First-principles data

r2SCAN meta-GGA predicts that Ti5Ga4 [P63/mcm] ((0001) plane strained biaxially by -0.8%) has a strain normal to the (0001) plane of 0.455 %. r2SCAN meta-GGA gives Au2AgSn [P-6m2] ((0001) plane strained biaxially by -0.8%) a strain normal to the (0001) plane of 1.078 %. PBE+D3(BJ) gives Sb2Te3 [R-3m] (-0.5% biaxial strain in the (0001) plane) a strain normal to the (0001) plane of 0.527 %. GGA-PBEsol gives ZrMoN2 [P-6m2] ((0001) plane strained biaxially by -0.5%) a strain normal to the (0001) plane of 0.552 %. GGA-PBEsol gives CuPt-ordered InGaAs2 ((0001) plane strained biaxially by +2.4%) a strain normal to the (0001) plane of -1.353 %. PBE+D3(BJ) gives delta-GaSe [P63mc] (-1.2% biaxial strain in the (0001) plane) a strain normal to the (0001) plane of 0.669 %. GGA-PBEsol predicts that Ti3O [P312] (+1% biaxial strain in the (0001) plane) has a strain normal to the (0001) plane of -0.559 %. GGA-PBEsol gives Ga5Al5C6As2 [P3m1] ((0001) plane strained biaxially by +0.5%) a strain normal to the (0001) plane of -0.224 %. GGA-PBE predicts that Hf3Zr2C2N3 [R3m] (+1.6% biaxial strain in the (0001) plane) has a strain normal to the (0001) plane of -0.956 %. GGA-PBEsol gives In3GaO6 [R3] (-0.75% biaxial strain in the (0001) plane) a strain normal to the (0001) plane of 0.751 %. GGA-PBE gives Sn2Si4C5Ge [P3m1] ((0001) plane strained biaxially by +1.5%) a strain normal to the (0001) plane of -0.569 %. GGA-PBE predicts that Mo4Cr4CN7 [P3m1] ((0001) plane strained biaxially by +2%) (remark: doubtful) has a strain normal to the (0001) plane of -0.994 %.